Computed values

[DFT (PBEsol)] Y₂ScRh₃Ni₃In₃ (space group Imm2): formation energy = -0.54 eV/atom